First-principles data

r2SCAN meta-GGA predicts that SmCr2Si2 (space group I4/mmm, no. 139) has a volume-normalized absorption cross section of a small nanosphere in water (400–700 nm) of 12 μm²/μm³ and a volume-normalized absorption cross section of a small nanosphere in water (700–1350 nm) of 5.3 μm²/μm³. r²SCAN+rVV10 predicts that In<sub>2</sub>SrAs (space group Amm2) has a volume-normalized absorption cross section of a small nanosphere in water (400–700 nm) of 17 μm²/μm³ and a volume-normalized absorption cross section of a small nanosphere in water (700–1350 nm) of 6.5 μm²/μm³.